DFT results

r2SCAN meta-GGA run on PtRu [R-3m] finished: calculated band gap = 0.0 eV
evGW0@PBEsol run on Pb₅S₃Se₂ [Immm] finished: calculated band gap = 0.5 eV